DFT results

Compound  Symmetry  System  Theory  Remark  Result
alpha-quartz silica  No. 154  complex of an O monovacancy and an O monovacancy (V_O–V_O), charge +1, spin 1/2, about C1 symmetry, nucleus: O with 2 Si at 1.61 to 1.62 Å, 3.41 Å from the atom with the most spin  PBEsol on HSE06 geometries  this charge is never the stable one  ¹⁷O isotropic hyperfine coupling constant -12.7 MHz; ¹⁷O axial hyperfine parameter b with A∥ = a + 2b -1.56 MHz; ¹⁷O nuclear quadrupole coupling e²Qq/h -5.12 MHz; atomic spin population (Voronoi partitioning) 0.009 electrons
baddeleyite-type hafnium oxide  -  Fe at the Hf position (Fe_Hf), charge -2, spin 2, about C1 symmetry, nucleus: O with 3 Hf at 2.11 to 2.19 Å and 1 Fe at 2.23 Å, 2.23 Å from the atom with the most spin, mean of 2 alike  DFT-HSE06  -  ¹⁷O isotropic hyperfine coupling constant -7.17 MHz; ¹⁷O axial hyperfine parameter b with A∥ = a + 2b -1.35 MHz; ¹⁷O nuclear quadrupole coupling e²Qq/h -0.63 MHz; EFG asymmetry parameter η 0.51; atomic spin population (Voronoi partitioning) 0.027 electrons; s-projected spin magnetization within the atom's PAW sphere 0.003 electrons